Simulation summary

B1 magnesium sulphide, point defect P(S), growth conditions giving the lowest defect formation energy by r2SCAN with HSE06 band edges => formation energy E_f of the defect with charge +3 for a Fermi level at the top of the valence band -0.67 eV, formation energy E_f of the defect with charge +2 for a Fermi level at the top of the valence band 0.16 eV, formation energy E_f of the defect with charge +1 for a Fermi level at the top of the valence band 0.76 eV, formation energy E_f of the defect with charge 0 for a Fermi level at the top of the valence band 1.50 eV, formation energy E_f of the defect with charge -1 for a Fermi level at the top of the valence band 2.87 eV
SrLa2O4 [Fd-3m], F on O's site, in the growth that favours it most by r2SCAN with HSE06 band edges (remark: further charges may be stable) => formation energy E_f of the defect with charge +1 for a Fermi level at the top of the valence band -3.82 eV, formation energy E_f of the defect with charge -1 for a Fermi level at the top of the valence band 5.92 eV
Sn2Zn2As3N [C2], point defect V(As), Wyckoff 2a, (x, y, z) = (0, 0.73, 0), μ_i fixed by the compound's decomposition products by r2SCAN with HSE06 band edges (remark: further charges may be stable) => formation energy E_f of the defect with charge +1 for a Fermi level at the top of the valence band 0.56 eV
CdHg2MgTe4 [I-42m], point defect In(Cd), growth conditions giving the lowest defect formation energy by r2SCAN+rVV10 with HSE06 band edges => formation energy E_f of the defect with charge +1 for a Fermi level at the top of the valence band -0.64 eV, formation energy E_f of the defect with charge 0 for a Fermi level at the top of the valence band 0.47 eV